Calculated properties

formula & symmetry & method & remark & highest optical phonon frequency at Γ [1/cm] \\
\hline
intermetallic SrMgAu2Ga2 & P-3m1 & SevenNet-0 (machine-learned potential) & without LO-TO splitting & 172 \\